Computed values

Formula & Space group & Case & Functional & Electron mobility in the photodiode [cm² V⁻¹ s⁻¹] & μ$_{p}$ in the photodiode [cm² V⁻¹ s⁻¹] \\
\hline
ThSn$_{2}$O$_{6}$ & #12 & wavelength: 248, thickness: 2000, diameter: 80, bias: 5, gap: HSE06, bands: semilocal & AMSET (on r²SCAN's bands) & 65.0 & 2.8 \\
CuMg$_{2}$AlTe$_{4}$ & #82 & wavelength: 355, thickness: 2000, diameter: 80, bias: 5, gap: HSE06, bands: hse06 & AMSET (on HSE06's bands) & 639.5 & 67.9 \\
MgInGaTe2Se2 & R3m & wavelength: 430, thickness: 400, diameter: 20, bias: 0.8, gap: G0W0, bands: semilocal & AMSET (on r²SCAN's bands) & 135.9 & 70.6 \\
Hg3ZnAs2Br2 & Pc & wavelength: 355, thickness: 2000, diameter: 80, bias: 5, gap: HSE06, bands: semilocal & AMSET (on r²SCAN's bands) & 39.4 & 1.5 \\
SiS2 & P42/nmc & wavelength: 248, thickness: 2000, diameter: 50, bias: 3, gap: HSE06, bands: semilocal & AMSET (on r²SCAN's bands) & 138.8 & 34.6 \\